Calculated properties

AlInAs₂(112) [zincblende (110)] on top of Al₂Ge₂O₇(110); r²SCAN+rVV10 with HSE06 band edges; valence offset (film less substrate): 3.42 eV; conduction offset (film less substrate): -0.836 eV
I41/amd TaBO4(100) on R-3m Ca2Pt3O8(0001); r²SCAN+rVV10 with HSE06 band edges; valence offset (film less substrate): -3.75 eV; conduction offset (film less substrate): -1.42 eV
Ba₂ZrO₄(001) on top of Ge(100), lattice match 4; r²SCAN+rVV10 with HSE06 band edges; valence offset (film less substrate): -2.35 eV; conduction offset (film less substrate): 1.59 eV
BP(110) on top of InAs(110); r²SCAN+rVV10 with HSE06 band edges; valence offset (film less substrate): 0.433 eV; conduction offset (film less substrate): 2.09 eV
LaBr₃(101̄0) on top of TiO₂(101) [P4₂/mnm]; r²SCAN+rVV10 with HSE06 band edges; valence offset (film less substrate): 0.318 eV; conduction offset (film less substrate): 1.35 eV
P4/nmm AgLaOS(001) on P42/mnm SnO2(110); r²SCAN+rVV10 with HSE06 band edges; valence offset (film less substrate): 2.83 eV; conduction offset (film less substrate): 2.37 eV
TmNiSb(110) on top of CuGaS₂(110); r²SCAN+rVV10 with HSE06 band edges (remark: 4f levels left out); valence offset (film less substrate): 0.928 eV; conduction offset (film less substrate): -0.873 eV
ZnIn₂Te₄(001) on top of AlInP₂(001) [zincblende (100)], lattice match 2; r²SCAN+rVV10 with HSE06 band edges; valence offset (film less substrate): -0.0309 eV; conduction offset (film less substrate): -0.772 eV